Simulation summary

According to r²SCAN, LaFe2Ni3 [#191] has an electric field gradient V_zz at Ni of -2.22 ×10²¹ V/m², a nickel electric field gradient (EFG) asymmetry parameter of 0.84, a size of the Ni NMR quadrupolar coupling C_Q of 8.69 MHz and a highest nuclear quadrupole resonance frequency of nickel of 4.83 MHz.
At the r2SCAN+rVV10 level, MnCrTe3 [#148] shows an electric field gradient V_zz at Mn of 0.12 ×10²¹ V/m², a manganese electric field gradient (EFG) asymmetry parameter of 0.00, a size of the Mn NMR quadrupolar coupling C_Q of 0.980 MHz, a highest nuclear quadrupole resonance frequency of manganese of 0.294 MHz, an electric field gradient V_zz at Cr of 0.37 ×10²¹ V/m² and a chromium electric field gradient (EFG) asymmetry parameter of 0.00.
According to r²SCAN, CaNiGa5 [#123] has an electric field gradient V_zz at Ca of 0.29 ×10²¹ V/m², a calcium electric field gradient (EFG) asymmetry parameter of 0.00, a size of the Ca NMR quadrupolar coupling C_Q of 0.284 MHz, a highest nuclear quadrupole resonance frequency of calcium of 0.061 MHz, an electric field gradient V_zz at Ni of -1.38 ×10²¹ V/m² and a nickel electric field gradient (EFG) asymmetry parameter of 0.00.
At the r²SCAN level, Sr2Pd3Ga4Ge [#115] shows an electric field gradient V_zz at Sr of 2.56 ×10²¹ V/m², a strontium electric field gradient (EFG) asymmetry parameter of 0.83, a size of the Sr NMR quadrupolar coupling C_Q of 18.9 MHz, a highest nuclear quadrupole resonance frequency of strontium of 2.96 MHz, an electric field gradient V_zz at Ge of -9.80 ×10²¹ V/m² and a germanium electric field gradient (EFG) asymmetry parameter of 0.00.
According to r2SCAN+U, CaMg2NpO6 [#146] has an electric field gradient V_zz at Ca of 1.94 ×10²¹ V/m², a calcium electric field gradient (EFG) asymmetry parameter of 0.00, a size of the Ca NMR quadrupolar coupling C_Q of 1.91 MHz and a highest nuclear quadrupole resonance frequency of calcium of 0.410 MHz.
According to r²SCAN, BaY(BO3)2 [C2/c] has an electric field gradient V_zz at B of 2.64 ×10²¹ V/m², a boron electric field gradient (EFG) asymmetry parameter of 0.11, a size of the B NMR quadrupolar coupling C_Q of 2.59 MHz and a highest nuclear quadrupole resonance frequency of boron of 1.30 MHz.
According to r²SCAN, La2CrO6 [#15] has an electric field gradient V_zz at La of -6.66 ×10²¹ V/m², a lanthanum electric field gradient (EFG) asymmetry parameter of 0.98, a size of the La NMR quadrupolar coupling C_Q of 33.2 MHz, a highest nuclear quadrupole resonance frequency of lanthanum of 6.38 MHz, an electric field gradient V_zz at Cr of 1.44 ×10²¹ V/m² and a chromium electric field gradient (EFG) asymmetry parameter of 0.59.
According to r²SCAN, CrB3 [#166] has an electric field gradient V_zz at Cr of -0.075 ×10²¹ V/m², a chromium electric field gradient (EFG) asymmetry parameter of 0.00, a size of the Cr NMR quadrupolar coupling C_Q of 0.270 MHz, a highest nuclear quadrupole resonance frequency of chromium of 0.135 MHz, an electric field gradient V_zz at B of 0.94 ×10²¹ V/m² and a boron electric field gradient (EFG) asymmetry parameter of 0.17.
At the r²SCAN level, La4Rh2Pd5 [P2/m] shows an electric field gradient V_zz at Rh of 11.1 ×10²¹ V/m² and a rhodium electric field gradient (EFG) asymmetry parameter of 0.53.
At the r²SCAN level, Ag3Zn3Al [P63/m] shows an electric field gradient V_zz at Zn of 0.72 ×10²¹ V/m², a zinc electric field gradient (EFG) asymmetry parameter of 0.77, a size of the Zn NMR quadrupolar coupling C_Q of 2.14 MHz, a highest nuclear quadrupole resonance frequency of zinc of 0.588 MHz, an electric field gradient V_zz at Al of -0.70 ×10²¹ V/m² and an aluminum electric field gradient (EFG) asymmetry parameter of 0.00.
According to r²SCAN, YCu3Ga2 [#65] has an electric field gradient V_zz at Y of 4.60 ×10²¹ V/m², an yttrium electric field gradient (EFG) asymmetry parameter of 0.39, an electric field gradient V_zz at Ga of 3.58 ×10²¹ V/m², a gallium electric field gradient (EFG) asymmetry parameter of 0.42, a size of the Ga NMR quadrupolar coupling C_Q of 14.8 MHz and a highest nuclear quadrupole resonance frequency of gallium of 7.62 MHz.
At the r²SCAN level, TiCoPdSn [#119] shows an electric field gradient V_zz at Ti of 1.05 ×10²¹ V/m², a titanium electric field gradient (EFG) asymmetry parameter of 0.00, a size of the Ti NMR quadrupolar coupling C_Q of 6.26 MHz, a highest nuclear quadrupole resonance frequency of titanium of 1.34 MHz, an electric field gradient V_zz at Co of -1.30 ×10²¹ V/m² and a cobalt electric field gradient (EFG) asymmetry parameter of 0.00.
At the r²SCAN level, Ca2IrIn3 [#194] shows an electric field gradient V_zz at Ca of 1.81 ×10²¹ V/m², a calcium electric field gradient (EFG) asymmetry parameter of 0.00, a size of the Ca NMR quadrupolar coupling C_Q of 1.78 MHz, a highest nuclear quadrupole resonance frequency of calcium of 0.382 MHz, an electric field gradient V_zz at In of -14.7 ×10²¹ V/m² and an indium electric field gradient (EFG) asymmetry parameter of 0.20.
At the r²SCAN level, LaRuSn3 [#223] shows an electric field gradient V_zz at Ru of 6.83 ×10²¹ V/m², a ruthenium electric field gradient (EFG) asymmetry parameter of 0.00, a size of the Ru NMR quadrupolar coupling C_Q of 76.0 MHz, a highest nuclear quadrupole resonance frequency of ruthenium of 22.8 MHz, an electric field gradient V_zz at Sn of 18.4 ×10²¹ V/m² and a tin electric field gradient (EFG) asymmetry parameter of 0.91.
At the r²SCAN level, VW2Cr [#123] shows an electric field gradient V_zz at Cr of -1.13 ×10²¹ V/m², a chromium electric field gradient (EFG) asymmetry parameter of 0.00, a size of the Cr NMR quadrupolar coupling C_Q of 4.10 MHz and a highest nuclear quadrupole resonance frequency of chromium of 2.05 MHz.
At the r²SCAN level, ZrNiBN [P4/nmm] shows an electric field gradient V_zz at Zr of -8.32 ×10²¹ V/m², a zirconium electric field gradient (EFG) asymmetry parameter of 0.00, a size of the Zr NMR quadrupolar coupling C_Q of 35.4 MHz, a highest nuclear quadrupole resonance frequency of zirconium of 10.6 MHz, an electric field gradient V_zz at Ni of -1.45 ×10²¹ V/m² and a nickel electric field gradient (EFG) asymmetry parameter of 0.00.
According to r²SCAN, filled skutterudite BaPt4Ge12 has an electric field gradient V_zz at Ba of 0.00 ×10²¹ V/m², an electric field gradient V_zz at Ge of 6.62 ×10²¹ V/m², a germanium electric field gradient (EFG) asymmetry parameter of 0.22, a size of the Ge NMR quadrupolar coupling C_Q of 31.4 MHz and a highest nuclear quadrupole resonance frequency of germanium of 5.21 MHz.
At the r²SCAN level, CaZn(AsO4)F [#15] shows an electric field gradient V_zz at Ca of 5.16 ×10²¹ V/m², a calcium electric field gradient (EFG) asymmetry parameter of 0.28, a size of the Ca NMR quadrupolar coupling C_Q of 5.09 MHz, a highest nuclear quadrupole resonance frequency of calcium of 1.08 MHz, an electric field gradient V_zz at Zn of 2.57 ×10²¹ V/m² and a zinc electric field gradient (EFG) asymmetry parameter of 0.82.
At the r²SCAN level, ScNiRuZn [#47] shows an electric field gradient V_zz at Sc of 1.86 ×10²¹ V/m², a scandium electric field gradient (EFG) asymmetry parameter of 0.69, a size of the Sc NMR quadrupolar coupling C_Q of 9.87 MHz, a highest nuclear quadrupole resonance frequency of scandium of 2.01 MHz, an electric field gradient V_zz at Ni of -3.18 ×10²¹ V/m² and a nickel electric field gradient (EFG) asymmetry parameter of 0.55.
At the r²SCAN level, Ba6PtAu2Zn [R3] shows an electric field gradient V_zz at Zn of 0.96 ×10²¹ V/m², a zinc electric field gradient (EFG) asymmetry parameter of 0.00, a size of the Zn NMR quadrupolar coupling C_Q of 2.84 MHz and a highest nuclear quadrupole resonance frequency of zinc of 0.851 MHz.
According to r2SCAN+rVV10, Ba4BiBr3 [Cmmm] has an electric field gradient V_zz at Bi of -9.59 ×10²¹ V/m², a bismuth electric field gradient (EFG) asymmetry parameter of 0.15, a size of the Bi NMR quadrupolar coupling C_Q of 97.9 MHz and a highest nuclear quadrupole resonance frequency of bismuth of 16.3 MHz.
At the r²SCAN level, SrPd4SbAs2 [#123] shows an electric field gradient V_zz at Sr of -1.66 ×10²¹ V/m², a strontium electric field gradient (EFG) asymmetry parameter of 0.00, a size of the Sr NMR quadrupolar coupling C_Q of 12.2 MHz, a highest nuclear quadrupole resonance frequency of strontium of 2.04 MHz, an electric field gradient V_zz at Sb of 7.23 ×10²¹ V/m² and an antimony electric field gradient (EFG) asymmetry parameter of 0.00.
At the r²SCAN level, SrMgCuSn2 [#119] shows an electric field gradient V_zz at Sr of 1.60 ×10²¹ V/m², a strontium electric field gradient (EFG) asymmetry parameter of 0.00, a size of the Sr NMR quadrupolar coupling C_Q of 11.8 MHz, a highest nuclear quadrupole resonance frequency of strontium of 1.97 MHz, an electric field gradient V_zz at Mg of -0.78 ×10²¹ V/m² and a magnesium electric field gradient (EFG) asymmetry parameter of 0.00.
At the r²SCAN level, LaYAg [#63] shows an electric field gradient V_zz at Ag of -3.45 ×10²¹ V/m² and a silver electric field gradient (EFG) asymmetry parameter of 0.79.
According to r2SCAN+rVV10, C13H15CdI2N5 [#2] has an electric field gradient V_zz at Cd of 6.06 ×10²¹ V/m² and a cadmium electric field gradient (EFG) asymmetry parameter of 0.94.
At the r2SCAN+U+rVV10 level, Cs2NaNiCl6 [#164] shows an electric field gradient V_zz at Cl of 17.0 ×10²¹ V/m², a chlorine electric field gradient (EFG) asymmetry parameter of 0.08, a size of the Cl NMR quadrupolar coupling C_Q of 33.5 MHz and a highest nuclear quadrupole resonance frequency of chlorine of 16.8 MHz.
At the r²SCAN level, Hg3ZrSe2F6 [#164] shows an electric field gradient V_zz at Zr of 2.37 ×10²¹ V/m², a zirconium electric field gradient (EFG) asymmetry parameter of 0.00, a size of the Zr NMR quadrupolar coupling C_Q of 10.1 MHz, a highest nuclear quadrupole resonance frequency of zirconium of 3.03 MHz, an electric field gradient V_zz at Se of -6.21 ×10²¹ V/m² and a selenium electric field gradient (EFG) asymmetry parameter of 0.00.
At the r²SCAN level, AgTeSe2 [#107] shows an electric field gradient V_zz at Ag of 3.95 ×10²¹ V/m², a silver electric field gradient (EFG) asymmetry parameter of 0.00, an electric field gradient V_zz at Te of 0.57 ×10²¹ V/m² and a tellurium electric field gradient (EFG) asymmetry parameter of 0.00.
At the r2SCAN+U level, CeAgMnF6 [#163] shows an electric field gradient V_zz at F of -3.63 ×10²¹ V/m² and a fluorine electric field gradient (EFG) asymmetry parameter of 0.87.
According to r2SCAN+rVV10, Cs3ZnCl5 [#140] has an electric field gradient V_zz at Zn of -0.35 ×10²¹ V/m², a zinc electric field gradient (EFG) asymmetry parameter of 0.00, a size of the Zn NMR quadrupolar coupling C_Q of 1.03 MHz and a highest nuclear quadrupole resonance frequency of zinc of 0.308 MHz.
At the r2SCAN+rVV10 level, Cs3KMg2I8 [#164] shows an electric field gradient V_zz at K of -0.73 ×10²¹ V/m², a potassium electric field gradient (EFG) asymmetry parameter of 0.00, a size of the K NMR quadrupolar coupling C_Q of 1.06 MHz, a highest nuclear quadrupole resonance frequency of potassium of 0.532 MHz, an electric field gradient V_zz at Mg of -1.00 ×10²¹ V/m² and a magnesium electric field gradient (EFG) asymmetry parameter of 0.00.
According to r²SCAN, La2Ga2Ge [Cmcm] has an electric field gradient V_zz at Ge of -6.87 ×10²¹ V/m², a germanium electric field gradient (EFG) asymmetry parameter of 0.55, a size of the Ge NMR quadrupolar coupling C_Q of 32.5 MHz and a highest nuclear quadrupole resonance frequency of germanium of 5.29 MHz.